Simulation summary

Calculations on rhombohedral Li$_{2}$NbBiO$_{6}$ (R$\bar{3}$) with SevenNet-l3i5 (machine-learned potential) yield a formation enthalpy of -1.82 eV atom⁻¹.

Calculations on the (111) surface plane of cubic GdPt$_{3}$ (Pm$\bar{3}$m) (7.1 Å film) with PBEsol yield a net spin moment of 1.78 Bohr magnetons per atom.

Calculations on the (100) surface plane of tetragonal ordered Sn$_{0.5}$Si$_{0.5}$O$_{2}$ (P$\bar{4}$2$_{1}$m) (9.1 Å film) with RPBE yield a VBM depth below vacuum of 7.25 eV.

Calculations on the (0001) surface plane of C40 TaGe$_{2}$ (9.0 Å film) with PBEsol yield a WF of 4.40 eV.

Calculations on Li2Pd3Pt9Cd2 (Fmm2) with PBE (remark: doubtful: it includes the strain energy of another functional's geometry) yield an enthalpy of mixing ΔH$_{mix}$ from the P4/mmm end members LiPt$_{6}$Cd and LiPd$_{6}$Cd of -1.056 meV atom⁻¹.

With PBEsol, we obtain for the (111) surface plane of L12 Pt$_{3}$Zn (Pm$\bar{3}$m) (8.9 Å film) a surface energy γ of 1.70 J/m².

With PBEsol, we obtain for a neutral Si-on-Ta antisite in TaSiC2 (P63mc) (32-atom cell, from the pure elements) an E$_{f}$ of -0.07 eV.

With PBEsol, we obtain for trigonal AuCuSnBi (P3m1) (remark: doubtful) a mean magnitude of the group velocity on the Fermi surface of 7.748 10⁵ m/s.

Calculations on a cadmium substitutional on indium in trigonal AuInTe$_{2}$ (P3m1) (1 in 9) with vdW-DF2 (remark: doubtful: it includes the strain energy of another functional's geometry) yield a substitution energy of -0.39 eV.

Calculations on a bismuth substitutional on germanium in cubic Ge$_{3}$N$_{4}$ (I$\bar{4}$3d) (16.7% Bi) with SCAN yield a computed E$_{LUMO}$ − E$_{HOMO}$ of 0.000 eV.

Calculations on monoclinic Si$_{5}$C$_{3}$Ge$_{2}$ (Cm) with SCAN (remark: doubtful: it includes the strain energy of another functional's geometry) yield a formation enthalpy of 0.17 eV atom⁻¹.

With LDA, we obtain for the (001) surface plane of rock-salt SnC (7.1 Å film) (remark: doubtful) an electronic DOS in a window of about ±0.2 eV centered on the Fermi energy of 0.483 states/eV per atom.

With PBE, we obtain for the (11-20) surface of IrCoSi4 (R-3m) (3.9 Å film) a ⟨d$_{NN}$⟩ of 2.293 Å, an extent of the slab's atomic coordinates along the surface normal of 2.064 Å and a smallest interatomic separation of 2.239 Å.

Calculations on tetragonal SrAg$_{2}$Si$_{2}$ (I4/mmm) with PBE yield an electronic DOS in a window of about ±0.2 eV centered on the Fermi energy of 0.298 states/eV per atom.

Calculations on the (11$\bar{2}$0) surface plane of trigonal ordered Cd$_{0.5}$Hg$_{0.5}$Te (P3m1) (6.9 Å film) with PBE (remark: doubtful: it includes the strain energy of another functional's geometry) yield a surface energy γ of 0.13 J/m².

Calculations on TiSe2O6 (P21/c) with PBEsol yield a formation enthalpy of -1.61 eV atom⁻¹.

Calculations on cubic TiSiO$_{4}$ (F$\bar{4}$3m) with PBEsol yield a length of lattice vector a of 7.904 Å.

Calculations on the (100) surface plane of orthorhombic Ga$_{2}$AlAs$_{3}$ (Imm2) (8.1 Å film) with HSE06@PBE yield an EA of 3.79 eV.

Calculations on a niobium substitutional on hafnium (site 1 of 2) in tetragonal Hf$_{2}$GeSiO$_{8}$ (I$\bar{4}$) (1 in 4) with HSE06@PBE yield a computed maximum bandgap in the neighbourhood of the Fermi energy of 3.377 eV, a computed E$_{LUMO}$ − E$_{HOMO}$ of 2.564 eV and a highest spin magnetic moment among all atomic sites of 0.739 μB.

With MACE-MPA-0 (machine-learned potential), we obtain for tetragonal ordered Sn$_{0.5}$Ge$_{0.5}$O$_{2}$ (P$\bar{4}$2$_{1}$m) an atomic volume of 11.1 Å^3/atom.

Calculations on the (001) surface plane of cubic CuSe$_{2}$ (Pa$\bar{3}$) (12.1 Å film) with r2SCAN (remark: doubtful: it includes the strain energy of another functional's geometry) yield a surface energy γ of 0.17 J/m².

With CHGNet 0.3.0 (machine-learned potential), we obtain for a 2D form of HfTeSe a mean 2D Young's modulus of 19.09 N/m.

With r2SCAN, we obtain for the (110) surface plane of tetragonal ZrTi$_{3}$VN$_{5}$ (I4mm) (4.3 Å film) (remark: doubtful: it includes the strain energy of another functional's geometry) a surface energy γ of 1.45 J/m².

Calculations on a neutral W vacancy (site 1 of 2) in W3MoSe8 (P-6m2) (36-atom cell) with PBE+D3(BJ) (remark: doubtful) yield a total magnetic moment per cell of 0.440 μB and a highest spin magnetic moment among all atomic sites of 0.041 μB.

With MEAM (force field), we obtain for the (001) surface plane of orthorhombic Fe$_{3}$Ni$_{2}$ (Immm) (13.1 Å film) a surface energy γ of 2.19 J/m².

With PBE0@PBE, we obtain for a 2D form of monoclinic BiSbTe$_{3}$ (P2$_{1}$/m) (1 layer) an EA of 3.77 eV.

Calculations on a carbon substitutional on nitrogen (site 3 of 4) in monoclinic Ge$_{2}$SiN$_{4}$ (P2$_{1}$/m) (1 in 16) with PBE yield a computed maximum bandgap in the neighbourhood of the Fermi energy of 1.604 eV and a computed E$_{LUMO}$ − E$_{HOMO}$ of 0.561 eV.

With PBE, we obtain for the (11$\bar{2}$0) surface plane of rhombohedral ZnSiN$_{2}$ (R$\bar{3}$m) (7.1 Å film) (remark: doubtful: the cell's symmetry or starting geometry may have kept it from a lower structure) a ⟨d$_{NN}$⟩ of 1.915 Å, an extent of the slab's atomic coordinates along the surface normal of 5.876 Å and a smallest interatomic separation of 1.823 Å.

Calculations on trigonal In$_{2}$AlN$_{3}$ (P3m1) with PBEsol yield a length of lattice vector a of 3.377 Å and a lattice parameter c of 8.364 Å.

With optB86b-vdW, we obtain for the (100) surface plane of orthorhombic TiNiGeV (Pmn2$_{1}$) (6.3 Å film) a net spin moment of 0.26 Bohr magnetons per atom.

With PBEsol, we obtain for a (001) film of InI (about 12 Å thick) a VBM depth below vacuum of 5.13 eV.

Calculations on the (110) surface plane of zinc-blende InSb (11.7 Å film) with PBE yield a ⟨d$_{NN}$⟩ of 2.860 Å, an extent of the slab's atomic coordinates along the surface normal of 9.932 Å and a smallest interatomic separation of 2.841 Å.